Calculated properties

Compound, Symmetry, Functional, Remark, Enthalpy of formation [eV/atom]
Pt9Ti2Zr, P-3m1, GGA-PBEsol, -, -0.93
KAg3ClF5, Pm, r²SCAN, -, -1.50
Ni2SrGe, R-3m, OFR2, doubtful: it includes the strain energy of another functional's geometry, -0.42
AgTeCl6, Fm-3m, r²SCAN, -, -0.56